Computed values

Calculations on the reaction Ti(CH3)F3* → TiF3* + CH3* on Al-terminated γ-TiAl(110) with rev-vdW-DF2 (remark: this method missed its lab check) yield an activation barrier from the adsorbed reactant of 0.98 eV.
Calculations on the reaction Co(tmeda)* → Co(CH3N(CH3)CH2CHN(CH3)CH3)* + H* on Co(0001) (tmeda: tetramethylethylenediamine) with r2SCAN+rVV10//rev-vdW-DF2 (remark: the same calculation in rev-vdW-DF2 missed its lab check; the barrier may be too low, as DFT didn't follow the whole path) yield an activation barrier from the adsorbed reactant of 1.54 eV.
Calculations on the reaction Al(CH3)2(Cp)* → Al(CH3)(Cp)* + CH3* on Al/Ir-terminated IrAl(110) with rev-vdW-DF2 (remark: this method missed its lab check; close to its periodic image, so may depend on the cell's size) yield an activation barrier from the adsorbed reactant of 0.32 eV and an energy of the transition state relative to the gas-phase reactant of -2.75 eV.
Calculations on F atom transfer from adsorbed Al(CH$_3$)$_2$ClF to the Al-terminated Al$_3$Ti(110) surface, leaving Al(CH$_3$)$_2$Cl* with RPBE//rev-vdW-DF2 yield an activation barrier from the adsorbed reactant of 1.17 eV.
With rev-vdW-DF2, we obtain for the decomposition of adsorbed Al(acac)(CH$_3$CH(CH$_2$)CH$_3$)2 to adsorbed Al(CH$_3$CH(CH$_2$)CH$_3$)2 and adsorbed acetylacetonate on the Al/Co-terminated (110) surface of CoAl (acac: acetylacetonate) (remark: this method missed its lab check; the program warned about an electronic state; DFT didn't follow the whole path) an activation barrier from the adsorbed reactant of 0.93 eV and an energy of the transition state relative to the gas-phase reactant of -1.14 eV.
Calculations on the reaction SiHCl3* → SiCl3* + H* on Si-terminated TiSi(210) (axes b < c < a) with rev-vdW-DF2 (remark: this method missed its lab check) yield an activation barrier from the adsorbed reactant of 0.02 eV and an energy of the transition state relative to the gas-phase reactant of -1.43 eV.
With rev-vdW-DF2, we obtain for the reaction cyclo[CCCHCHCHCH]* → CCHCHCHCHC* on Ru(0001) (remark: this method missed its lab check) an activation barrier from the adsorbed reactant of 0.79 eV.
Calculations on SiCl$_2$I$_2$(ads) → SiClI$_2$(ads) + Cl(ads) on Si-terminated PtSi(011) (axes b < a < c) with RPBE//rev-vdW-DF2 (remark: a pose with a barely broken bond is lower; further bonds break past the saddle; the reactant is unbound in this method, so this means little) yield an activation barrier from the adsorbed reactant of 0.55 eV.
With optB88-vdW//rev-vdW-DF2, we obtain for H atom transfer from adsorbed CH$_2$OH to the Si-terminated NiSi$_2$(111) surface, leaving HCHO* (remark: the same calculation in rev-vdW-DF2 missed its lab check) an activation barrier from the adsorbed reactant of 0.92 eV.
With optB88-vdW//rev-vdW-DF2, we obtain for *Al(CH$_3$)$_2$F → *Al(CH$_3$)$_2$ + *F over W(110) (remark: the same calculation in rev-vdW-DF2 missed its lab check; a bond is so stretched that an adsorbate may be little more than its pieces) an activation barrier from the adsorbed reactant of 0.57 eV.
Calculations on the reaction Al(N(CH3)2)F* → Al(N(CH3)2)* + F* on Al-terminated Al3Ta(110) with optB88-vdW//rev-vdW-DF2 (remark: the same calculation in rev-vdW-DF2 missed its lab check) yield an activation barrier from the adsorbed reactant of 0.87 eV.
Calculations on the reaction CH3* → CH2* + H* on Si-terminated ZrSi2(021) (axes c < a < b) with optB88-vdW//rev-vdW-DF2 (remark: the same calculation in rev-vdW-DF2 missed its lab check) yield an activation barrier from the adsorbed reactant of 1.08 eV.